DFT results

Crystal & Space group & Theory & Remark & Result \\
\hline
zinc-blende GaAs & F-43m & DFT-r2SCAN & signs depend on the cell's orientation & electrons' part of the Pockels coefficient (r41) -3.32 pm/V \\
Y$_2$Ag$_2$Te$_3$S & Cm & r2SCAN and r2SCAN+rVV10 & signs depend on the cell's orientation & electrons' part of the Pockels coefficient (r33) -3.17 pm/V; electrons' part of the Pockels coefficient (r11) 3.25 pm/V; electrons' part of the Pockels coefficient (r42) -0.86 pm/V; electrons' part of the Pockels coefficient (r23) -0.80 pm/V; electrons' part of the Pockels coefficient (r31) -0.71 pm/V; electrons' part of the Pockels coefficient (r53) -0.68 pm/V \\
TlNO2 & P3121 & DFT-r2SCAN & signs depend on the cell's orientation & electrons' part of the Pockels coefficient (r41) 0.00 pm/V; electrons' part of the Pockels coefficient (r11) -0.30 pm/V \\
ordered Mg$_{0.5}$Hg$_{0.5}$Te & Pmn2$_1$ & r2SCAN and r2SCAN+rVV10 & signs depend on the cell's orientation & electrons' part of the Pockels coefficient (r13) 6.78 pm/V; electrons' part of the Pockels coefficient (r51) 7.42 pm/V; electrons' part of the Pockels coefficient (r23) -5.89 pm/V; electrons' part of the Pockels coefficient (r42) -5.85 pm/V; electrons' part of the Pockels coefficient (r33) 0.20 pm/V \\